## tetragonal Cr5V3 in P4/mmm, neutral vacant Cr site (next to 9 Cr and 5 V), 32-atom cell, Cr-rich
r2SCAN meta-GGA results
E_f: 3.32 eV

## face-centered cubic gold, Cd substitutional, 1 in 27
r2SCAN meta-GGA results
cell parameter a: 4.130 Å
average of the 12 shortest interatomic distances from the doping site: 2.918 Å
volume change per atom: 0.497 %

## Cs2Hg3I8 in P1, Sr substituting for Cs, 1 in 4
DFT (PBEsol) results
calculated widest DOS gap near the Fermi level EF: 1.277 eV
calculated energy separation between the highest filled and lowest empty states: 0.000 eV

## triclinic Hg4Mg2S2Te3Se in P1
PET-OMat-S+D3(BJ) (machine-learned potential) results
Voigt–Reuss–Hill shear modulus: 13.18 GPa
isotropic Young's modulus in the Voigt–Reuss–Hill (VRH) scheme: 35.97 GPa
highest phonon frequency at q = 0 for the cell used in the calculation: 352.2 cm^-1
energy relative to the composition-weighted average of MgHg2STe2 and MgHg2SSe2 in their Cm forms: -4.280 meV per atom
Poisson's ratio νH in the Hill approximation: 0.364
isotropic aggregate VP: 3.104 km s⁻¹

## tetragonal AlCa2Sr in P4/mmm, (110) slab, 5.3 Å film
vdW-DF3-opt2 results
remark: doubtful: it includes the strain energy of another functional's geometry
specific surface energy: 0.57 J/m^2

## CuGa4Al in I4/mcm
PET-OMAD-S (machine-learned potential) results
bulk modulus K: 74 GPa

## trigonal Ga4B2As3Sb3 in P3m1
SG4 results
Voigt–Reuss–Hill shear modulus: 30.19 GPa
isotropic Young's modulus in the Voigt–Reuss–Hill (VRH) scheme: 78.69 GPa
elastic modulus C11: 95.40 GPa
elastic modulus C12: 46.68 GPa
elastic modulus C13: 43.93 GPa

## rhombohedral ZnAu4 in R-3m, (10-11) slab, 7.5 Å film
HISS results
calculated energy gap: 0.00 eV

## orthorhombic Sn3AlLa4 in Pmm2, neutral vacant La site (next to 7 Sn), 32-atom cell, from the pure elements
DFT (PBEsol) results
E_f: 2.85 eV

## In2Ga3P4As in Imm2
DFT (PBEsol) results
cell volume per atom: 22.7 Å3/atom

## NbS2Br2, Te at the Br position in a sheet, 1 in 12
r2SCAN meta-GGA results
remark: doubtful
ionisation energy: 5.77 eV

## orthorhombic distrontium silicide, neutral vacant Sr site (3-fold site), 24-atom cell, Sr-rich
r2SCAN meta-GGA results
E_f: 2.65 eV

## monoclinic ZnHgMg2SeS3 in Cm
DFT (PBEsol) results
mean Se–neighbor distance (4 nearest neighbors): 2.544 Å
mean S–neighbor distance (4 nearest neighbors): 2.446 Å

## Sr2Au3Ga6 in P31m
v2-sregTM results
DOS within ~0.4 eV of EF: 0.413 states/eV per atom

## InAl2P2Sb in P3m1
DFT (PBEsol) results
lowest optical phonon frequency at Γ (imaginary shown as negative): 40.29 cm^-1

## monoclinic PtCoB2 in C2/m
DFT (PBEsol) results
formation energy per atom: -0.14 eV/atom

## monoclinic Eu2CN2Cl2 in C2/m, (100) slab, 14.2 Å film
DFT (PBEsol) results
ionisation energy: 1.69 eV

## cubic thallium(I) chloride (TlCl) in Fm-3m, (001) slab, 19.0 Å film
TASK results
ionisation energy: 5.90 eV

## tetragonal In3PdZr12 in P4/mmm, Ti at the Zr position (site 3 of 5), 8.33% Ti
HSEsol results
DOS within ~0.4 eV of EF: 0.826 states/eV per atom

## κ-Mo4Zr9O3
HSE06 hybrid DFT results
bulk modulus K: 173 GPa

## Hf2ZrN in Cmmm, (100) surface, 7.2 Å film
r2SCAN meta-GGA results
mean NN distance: 2.237 Å
extent of the slab's atomic coordinates along the surface normal: 5.165 Å
shortest interatomic distance: 2.185 Å

## monoclinic Ni2Pd2Ru4Si5Ge3 in Cm
PET-OMat-S (machine-learned potential) results
Voigt–Reuss–Hill shear modulus: 72.04 GPa
isotropic Young's modulus in the Voigt–Reuss–Hill (VRH) scheme: 188.1 GPa
highest phonon frequency at q = 0 for the cell used in the calculation: 383.1 cm^-1
energy relative to the composition-weighted average of Ru2PdNiGe4 and Ru2PdNiSi4 in their Pm forms: 14.53 meV per atom
Poisson's ratio νH in the Hill approximation: 0.305
isotropic aggregate VP: 5.672 km s⁻¹

## LaNi6Si4 in P-6m2, In substituting for Si (9-fold site), 1 in 12
optB88-vdW results
remark: doubtful: it includes the strain energy of another functional's geometry
ΔE_sub: 1.53 eV

## orthorhombic CuAu3Ba2As4 in C222
r2SCAN+SOC results
DOS within ~0.4 eV of EF: 0.352 states/eV per atom

## CaZn2GaAl in Imm2, (100) surface, 6.1 Å film
HSE06 hybrid DFT results
vacuum work function: 3.68 eV

## Ru2PtNiAl4 in P4mm, (110) surface, 8.5 Å film
r2SCAN meta-GGA results
vacuum work function: 4.87 eV

## rhombohedral La4Sr2BaO9 in R3
MACE-MPA-0 (machine-learned potential) results
Debye temperature from elastic wave velocities: 251.2 K

## triclinic BiPt14Si20 in P1, close pair
HSE06 hybrid DFT results
remark: doubtful: it includes the strain energy of another functional's geometry
energy change ΔE on forming the pair from isolated defects: -0.052 eV

## orthorhombic Ti2CaO4 in Cmcm, Cl at the O position (next to 2 Ca and 3 Ti), 1 in 24
r2SCAN meta-GGA results
ΔE_sub: 4.85 eV

## MgCd2HgTe4 in R3m, (11-20) surface, 6.9 Å film
HSE06 hybrid DFT results
ionisation energy: 5.70 eV

## tetragonal actinium oxychloride (AcOCl) in P4/nmm
r2SCAN meta-GGA results
cell parameter a: 4.257 Å
c: 7.132 Å
experimental value: a = 4.25 Å (PbFCl type)

## K2HgGeSe4 in I-42m, (100) surface, 7.9 Å film
HISS results
conduction band minimum below the vacuum level: 3.08 eV